DFT results

crystal, symmetry, system, theory, "share of the ballistic conductance (layer 1 from the top, Ti/N) [%]", "share of the ballistic conductance (layer 2 from the top, Ti/N) [%]", "share of the ballistic conductance (layer 3 from the top, Ti/N) [%]", "share of the ballistic conductance (layer 4 from the top, Ti/N) [%]", "share of the ballistic conductance (layer 5 from the top, Ti/N) [%]", "share of the ballistic conductance (layer 6 from the top, Ti/N) [%]"
TiN, Fm-3m, "free-standing 5.08 nm thick (100) film, 24 atomic layers, 300 K, current along [011], by projection on atomic spheres", r2SCAN, 3.9, 4.5, 4.0, 4.1, 4.2, 4.1